regular Si-N bond near the interface of Si3N4 on Si(001), 0.5 Å into the Si from interface 1, total charge 0, reaction: Si-N + H2 → Si-H + H-N
functional: r²SCAN+rVV10
remark: one path at one site in one model; not checked against measurements
forward barrier: 1.48 eV
reverse barrier: 1.48 eV
reaction energy (final less initial state): 0.00 eV

missing O atom near the interface of amorphous HfO2 with amorphous In2O3, 2.0 Å into the amorphous HfO2 from interface 1, total charge +2, reaction: H in the O vacancy + H on a nearby anion → the vacancy + H2
functional: DFT-HSE06
remark: one path at one site in one model; the H2 is bound to the site; not checked against measurements
forward barrier: 1.03 eV

a regular Zn-O bond near the interface of amorphous HfO2 on amorphous InGaZn4O7, 1.9 Å into the amorphous InGaZn4O7 from interface 2, total charge 0, reaction: Zn-O + H2O → Zn-OH + H-O
functional: RPBE
remark: one path at one site in one model; not checked against measurements
forward barrier: 0.88 eV
reverse barrier: 0.32 eV
reaction energy (final less initial state): 0.56 eV

near-interface C dangling bond with three Si back-bonds at SiO2 on both polar faces of 4H-SiC, in model 3, 0.8 Å into the 4H-SiC from interface 2, the C face, (000-1), of 4H-SiC against SiO2, total charge 0, reaction: C• + H2 → C-H + H
functional: RPBE
remark: one path at one site in one model; the same calculation in HSE06 missed its lab check
forward barrier: 0.62 eV
reverse barrier: 0.40 eV
reaction energy (final less initial state): 0.22 eV

normal O site near the interface of an amorphous SiO2 film on amorphous InGaZnO4, 0.1 Å into the amorphous SiO2 from interface 2, total charge +1, reaction: O-H → H on another O, sought towards the channel's middle
functional: DFT-HSE06
remark: one path at one site in one model; not checked against measurements
forward barrier: 0.81 eV
reverse barrier: 1.29 eV
reaction energy (final less initial state): -0.48 eV

unsaturated bond on a Ge atom bonded to three other Ge atoms, close to the interface of Al2O3 on Ge(001), 0.7 Å into the Ge from interface 1, the upper (001) face of Ge against Al2O3, total charge 0, reaction: Ge• + H2O → Ge-OH + H
functional: RPBE
remark: one path at one site in one model; the released atom ends up bonded, not free; the start is hardly a minimum; not checked against measurements
forward barrier: 0.01 eV

missing O atom near the interface of amorphous Al2O3 with amorphous In3GaZn2O8, 2.6 Å into the amorphous In3GaZn2O8 from interface 1, total charge 0, reaction: the O vacancy + H2 → 2 H on its cations
functional: DFT-r2SCAN
remark: one path at one site in one model; the reactants have a lower arrangement; not checked against measurements
forward barrier: 0.15 eV
reaction energy (final less initial state): -0.76 eV

regular Al-O bond near the interface of Al2O3 on GaN(0001), 1.6 Å into the amorphous Al2O3 from interface 1, the Ga face, (0001), of GaN against Al2O3, total charge 0, reaction: among the atoms of Al-O + HF, a step that breaks O-Al, Al-O and O-Al and forms Ga-O, O-Al, O-Al, O-Al, Al-O and Al-F
functional: RPBE
remark: one path at one site in one model; a more direct path may be much lower; not checked against measurements
forward barrier: 0.90 eV
reverse barrier: 1.05 eV

near-interface Si dangling bond with three O back-bonds at SiO2/Si(110), 4.3 Å into the amorphous SiO2 from interface 2, total charge 0, reaction: Si• + HF → Si-F + H
functional: DFT-HSE06
remark: one path at one site in one model; the released atom ends up bonded, not free; may include a change elsewhere in the stack; the reactants have a lower arrangement; not checked against measurements
forward barrier: 0.37 eV

N dangling bond (backed by three Ga) near the interface of Al2SiO5 on GaN(0001), 1.1 Å into the GaN from interface 2, the N face, (000-1), of GaN against Al2SiO5, total charge 0, reaction: among the atoms of N• + H2, a step that breaks N-H and forms N-H
functional: RPBE
remark: one path at one site in one model; a more direct path may be much lower; not checked against measurements
forward barrier: 0.60 eV
reverse barrier: 0.60 eV

missing O atom near the interface of amorphous HfO2 with amorphous InGa3Zn2O8, 0.7 Å into the amorphous InGa3Zn2O8 from interface 2, total charge +2, reaction: H in the O vacancy + H on a nearby anion → the vacancy + H2
functional: DFT-r2SCAN
remark: one path at one site in one model; the reactants have a lower arrangement; the start differs between HSE06 and r2SCAN; not checked against measurements
forward barrier: 0.37 eV
reaction energy (final less initial state): 0.18 eV

Si dangling bond back-bonded to three N atoms near the interface of Si3N4 on the polar faces of Al0.25Ga0.75N, 5.1 Å into the amorphous Si3N4 from interface 2, the N face, (000-1), of Al0.25Ga0.75N against Si3N4, total charge 0, reaction: Si• + HF → Si-F + H
functional: LC-ωPBE
remark: one path at one site in one model; the start was held apart, and is no minimum; a higher saddle may be missing; more than one step, with one saddle converged; the path dips below its start; not checked against measurements
forward barrier: 0.43 eV

a Ga dangling bond (backed by three N) near the interface of SiO2 on the polar faces of Al0.25Ga0.75N, 0.6 Å into the Al0.25Ga0.75N from interface 1, the metal face, (0001), of Al0.25Ga0.75N against SiO2, total charge +1, reaction: Ga-H + H on an anion → bare Ga + H2
functional: DFT-r2SCAN
remark: one path at one site in one model; the reactants have a lower arrangement; not checked against measurements
forward barrier: 0.23 eV
reaction energy (final less initial state): 0.02 eV

Si DB with Si_2O backbonding near the interface of HfO2/SiO2/Si(001), 0.6 Å into the Si from interface 1, the upper (001) face of Si against SiO2, total charge +1, reaction: Si-H + H in a bond of the channel → bare Si + H2
functional: HISS
remark: one path at one site in one model; the reactants have a lower arrangement; the same calculation in HSE06 missed its lab check
forward barrier: 1.06 eV
reaction energy (final less initial state): 0.28 eV

an O vacancy near the interface of amorphous HfO2 on monolayer WS2, 6.1 Å into the amorphous HfO2 from interface 1, total charge +1, reaction: H in the O vacancy → the vacancy + H on a nearby anion
functional: HISS
remark: one path at one site in one model; not checked against measurements
forward barrier: 3.03 eV
reverse barrier: 0.36 eV
reaction energy (final less initial state): 2.67 eV

arsenic dangling bond with two Ga back-bond neighbors near the interface between Al2O3 and As-terminated GaAs(001), 0.7 Å into the GaAs from interface 1, the upper As-terminated (001) face of GaAs against Al2O3, total charge 0, reaction: among the atoms of As• + HF, a step that breaks As-As, O-Al and F-H and forms As-H, As-As and Al-F
functional: RPBE
remark: one path at one site in one model; a more direct path may be much lower; may include a change elsewhere in the stack; the start was held apart, and is no minimum; not checked against measurements
forward barrier: 0.24 eV

unsaturated Si bond on an Si atom bonded to one Ge, one O and one Si near the interface of HfO2/SiO2 on Si0.75Ge0.25(001) with the in-plane lattice constant of Si, 0.6 Å into the Si0.75Ge0.25 from interface 1, the upper (001) face of Si0.75Ge0.25 against SiO2, total charge 0, reaction: Si• + HF → Si-F + H
functional: DFT-HSE06
remark: one path at one site in one model; the released atom ends up bonded, not free; an end point may not be fully relaxed; the reactants have a lower arrangement; not checked against measurements
forward barrier: 1.00 eV
reaction energy (final less initial state): -0.80 eV

SiO2 on Si0.75Ge0.25(110) coherently strained to Si, Si dangling bond (backed by three Si, a centre of the Pb family) near the interface, 0.7 Å into the Si0.75Ge0.25 from interface 2, total charge +1, reaction: Si-H + H in a bond of the channel → bare Si + H2
functional: DFT-r2SCAN
remark: one path at one site in one model; the H2 is bound to the site; the same calculation in HSE06 missed its lab check
forward barrier: 0.87 eV
reverse barrier: 0.63 eV
reaction energy (final less initial state): 0.25 eV

Ge dangling bond with two Ge and one Si back-bond near the SiO2/Si0.25Ge0.75(001) interface, the Si0.25Ge0.75 relaxed, 0.5 Å into the Si0.25Ge0.75 from interface 2, total charge 0, reaction: Ge• + H2 → Ge-H + H
functional: RPBE
remark: one path at one site in one model; the released atom ends up bonded, not free; the reactants have a lower arrangement; the same calculation in HSE06 missed its lab check
forward barrier: 0.21 eV
reaction energy (final less initial state): -0.54 eV

Si dangling bond back-bonded to three N atoms near the interface of Si3N4 on the polar faces of GaN, 5.1 Å into the amorphous Si3N4 from interface 2, the N face, (000-1), of GaN against Si3N4, total charge 0, reaction: Si-H + HF → Si-F + H2
functional: r²SCAN+rVV10
remark: one path at one site in one model; not checked against measurements
forward barrier: 1.69 eV
reverse barrier: 0.68 eV
reaction energy (final less initial state): 1.01 eV

normal O site near the interface of an amorphous Al2O3 film on amorphous InGaZn4O7, 0.2 Å into the amorphous InGaZn4O7 from interface 2, total charge +1, reaction: O-H → H on another O, sought towards the channel's middle
functional: DFT-HSE06
remark: one path at one site in one model; may include a change elsewhere in the stack; not checked against measurements
forward barrier: 0.67 eV
reverse barrier: 0.28 eV
reaction energy (final less initial state): 0.40 eV

regular Si-O bond near the interface of orthorhombic Hf0.5Zr0.5O2(100) on amorphous SiO2, 0.6 Å into the amorphous SiO2 from interface 1, total charge 0, reaction: Si-O + H2 → Si-H + H-O
functional: HISS
remark: one path at one site in one model; may include a change elsewhere in the stack; not checked against measurements
forward barrier: 2.82 eV
reverse barrier: 0.68 eV
reaction energy (final less initial state): 2.14 eV

a Si dangling bond (backed by two O and one Ge) near the interface of SiO2 on Ge(001), 1.1 Å into the amorphous SiO2 from interface 2, total charge +1, reaction: Si-H + H in a bond of the channel → bare Si + H2
functional: DFT-r2SCAN
remark: one path at one site in one model; the bonds that change differ from those named; more than one step, with one saddle converged; the same calculation in HSE06 missed its lab check
forward barrier: 1.80 eV
reverse barrier: 2.25 eV

a regular O atom near the interface of amorphous HfO2 on amorphous In3GaZn2O8, 1.6 Å into the amorphous In3GaZn2O8 from interface 2, total charge +1, reaction: O-H → H on another O, sought towards the channel's middle
functional: DFT-r2SCAN
remark: one path at one site in one model; the reactants have a lower arrangement; not checked against measurements
forward barrier: 0.32 eV